Computed values

Within DFT-LDA, the (110) surface of CaAuBi [F-43m] (4.8 Å film) is found to have an electron affinity of 3.00 eV. CaO2Sb2Se3Sr [Cm, #8] was studied in OFR2, where its formation energy equals -1.56 eV per atom. Within r²SCAN+D3(BJ), Al substituting for Si (Al_Si) in 1T-SiTe2 (4.17% Al) is found to have a lattice constant a of 3.784 Å, a lattice constant c of 6.732 Å, a mean distance from the doped site to its 6 nearest neighbours of 2.762 Å and a change in volume per atom of 0.010 %. Within HSE, Cl substituting for N in Co4N [Pm-3m] (1 in 8) is found to have a largest spin moment on one atom of 2.255 μB. C substituting for N (next to 5 Ta) in Ta5MoN6 [P31m] (1 in 18) was studied in HSE, where its substitution energy equals 0.81 eV. B5N4P (100) [I-4, #82] (12.1 Å film) was studied in GGA-PBEsol, where its electron affinity equals 4.63 eV. Within rev-vdW-DF2, Sb substituting for Se (Sb_Se) in Hf2S4Se2Ta [P-1, #2] (1 in 8) (remark: doubtful: it includes the strain energy of another functional's geometry) is found to have a substitution energy of 2.47 eV. Within HSE, O substituting for N (6-fold site) in SrN [C2/m] (1 in 16) (remark: doubtful: it includes the strain energy of another functional's geometry) is found to have a substitution energy of -4.54 eV.